First-principles data

crystal, symmetry, method, cell volume per atom [A^3/atom]
CoInIrS₄, Imma, r²SCAN+rVV10, 18.8
Cu3SnO5, P212121, r²SCAN+U, 11.0
AuMnNbSiSn, Pmc2₁, r2SCAN, 17.6
C₂Cu₄MnS₂, P1, r²SCAN+rVV10, 14.2